aqueous-phase [HfF2(H2O)6]2+, trigonal dodecahedral, S = 0 by B3LYP-D4/C-PCM with no outer waters -> bond length from Hf to F 1.975 Å, shortest bond length from Hf to water 2.260 Å, longest bond length from Hf to water 2.334 Å
HfF(OH)4(H2O)⁻ (aq), singlet state, octahedral geometry by B3LYP-D4/C-PCM with no outer waters -> bond length from Hf to F 2.052 Å, shortest bond length from Hf to hydroxide 2.039 Å, longest bond length from Hf to hydroxide 2.080 Å, bond length from Hf to water 2.397 Å